compound & symmetry & case & method & remark & result \\
\hline
In$_{3}$Al$_{3}$NP$_{5}$ & P3m1 & pressurized to 4.5 GPa & DFT-LDA & - & computed bandgap energy 0.00 eV \\
Zn3Al & C2/m & - & HISS & without LO-TO splitting & highest Γ-point phonon frequency 282 cm⁻¹ \\
BeO & P42/mnm & +4.5% uniaxial strain along [100] & Tersoff (force field) & - & E$_{strained}$ − E$_{unstrained}$ 17.19 meV/atom; uniaxial stress (tension positive) 15.06 GPa \\
MgHg$_{3}$S$_{2}$Te$_{2}$ & Amm2 & - & TASK & - & electron effective mass m* 0.09 m0 \\
potassium hexafluorophosphate & Fm$\bar{3}$m & - & HSE06 hybrid DFT & - & computed minimum direct band gap 9.457 eV \\
KTlSi & P$\bar{6}$m2 & - & r2SCAN+D3(BJ) & - & density of states N(E) averaged over approximately E$_{F}$ ± 0.2 eV 0.078 states/eV per atom \\
IrRhPt$_{10}$ & I4/mmm & pressurized to 3 GPa & r2SCAN+SOC & - & density of states N(E) averaged over approximately E$_{F}$ ± 0.4 eV 1.334 states/eV per atom \\
LuCuGe & P6$_{3}$/mmc & - & HSE12s+SOC & - & computed bandgap energy 0.00 eV \\
Mg$_{4}$ZnSSeTe$_{3}$ & Cm & - & r2SCAN meta-GGA & - & computed bandgap energy 2.03 eV \\
Al$_{3}$B$_{2}$As$_{5}$ & R3m & - & PET-OMat-S (machine-learned potential) & without LO-TO splitting & highest Γ-point phonon frequency 657 cm⁻¹ \\
BaCuZnAl & R3m & - & HSE06 hybrid DFT & - & computed bandgap energy 0.00 eV \\
La$_{2}$SbSe & P4/mmm & - & DFT-LDA & - & formation energy -1.65 eV/atom \\
Rb$_{4}$Pt$_{2}$S$_{2}$TeSe & Cm & - & DFT (PBEsol) & - & formation energy -0.87 eV/atom \\
TiTa$_{3}$Si$_{2}$ & Fmm2 & biaxial ε$_{∥}$ = +1%, (001) plane & DFT (PBEsol) & - & lowest q = 0 optical phonon frequency ν$_{opt}$ (minus sign if imaginary) 110.1 cm⁻¹ \\
MgHg3SeTe3 & R3m & - & r2SCAN+D3(BJ)-ATM & - & average volume per atom 33.1 Å³/atom \\
W$_{2}$IrNi & Pmm2 & uniaxial [100] strain of +3% & DFT (PBEsol) & - & density of states N(E) averaged over approximately E$_{F}$ ± 0.2 eV 0.639 states/eV per atom; mean magnitude of the group velocity on the Fermi surface 4.221 10⁵ m/s; uniaxial stress (tension positive) 12.85 GPa \\
Cd$_{2}$ZnSeTe$_{2}$ & Cmc2$_{1}$ & - & r2SCAN meta-GGA & - & electron effective mass m* 0.10 m0 \\
Cu$_{4}$Ni$_{2}$Sn$_{3}$Sb$_{3}$ & R32 & - & HSE06 hybrid DFT & - & polycrystalline longitudinal sound velocity 4.125 km s⁻¹; aggregate shear-wave velocity V$_{S}$ 2.039 km s⁻¹; elastic Debye temperature θ$_{D}$ 258.8 K \\
K2HfTeO6 & Fm-3m & -1.2% uniaxial strain along [001] & DFT (PBEsol) & without LO-TO splitting & highest Γ-point phonon frequency 843 cm⁻¹ \\
CaHfTiPt2 & I-4m2 & - & SCAN+rVV10 & - & computed bandgap energy 0.00 eV \\
ScAuO$_{2}$ & R$\bar{3}$m & - & WC & - & electron effective mass m* 0.62 m0 \\
ZrWV$_{2}$ & Fm$\bar{3}$m & - & MACE-MPA-0 (machine-learned potential) & - & formation energy 0.12 eV/atom \\
GaAlNAs & P$\bar{4}$m2 & - & r2SCAN meta-GGA & - & lowest q = 0 optical phonon frequency ν$_{opt}$ (minus sign if imaginary) 80.28 cm⁻¹ \\
KRbMg2As2 & P4mm & - & DFT (PBEsol) & doubtful & ⟨ε$_{∞}$⟩ 6.997; isotropic average of the lattice thermal conductivity tensor at 300 K 2.752 W/(m K); κ$_{ph}$(300 K) perpendicular to the c axis 3.659 W/(m K); κ$_{ph}$ ∥ c at 300 K 0.938 W/(m K); average lattice thermal conductivity of the isotopically pure crystal at 300 K 2.802 W/(m K); long-wavelength refractive index n$_{∞}$ averaged over polarisation directions 2.645 \\